With rev-vdW-DF2, we obtain for K2TaSCl5 in I4mm a calculated band-gap energy of 2.04 eV.
Calculations on LiCd2InSe4 in I-42m with AM05 yield a V/N of 27.5 Å^3/atom.